{"compound": "MnPd2PtO6", "space_group": "Cmmm, no. 65", "method": "MACE-MPA-0 (machine-learned potential)", "remark": "doubtful: the cell and its end members may not have kept one structure", "energy of mixing ΔE_mix (reference states: MnPt3O6 and MnPd3O6, both in space group Cmmm) [meV atom⁻¹]": 0.279}